When KCdBiBr6 (space group P312, #149) is calculated with r2SCAN meta-GGA (remark: doubtful: two programs disagree under PBEsol), the me* is 0.97 mₑ.
We ran WC on Sr2AuP (space group R3m) (on the lattice of Ba2AuP) and found that its me* is 0.47 mₑ.
We ran TASK on C26H12F6N2S4 (space group P-1, #2) (remark: doubtful) and found that its me* is 6.86 mₑ.
We ran DFT (PBEsol) on YBiO2Se (space group Cmcm) (+1.2% biaxial strain in the (100) plane) and found that its me* is 0.57 mₑ.
We ran DFT (PBEsol) on CaTaNO2 (space group I4/mcm, #140) and found that its me* is 0.34 mₑ.
When Y2SeO6 (space group I-42m, #121) (-2% biaxial strain in the (110) plane) is calculated with DFT (PBEsol), the me* is 0.75 mₑ.
We ran HSE06 hybrid DFT on Ba2HfSe4 (space group P2_1/m, #11) (+1.12% shear strain between [100] and [010]) and found that its me* is 0.61 mₑ.
When ilmenite-type zinc metastannate (space group R-3, #148) (+1% uniaxial strain along [0001]) is calculated with DFT-LDA, the me* is 0.18 mₑ.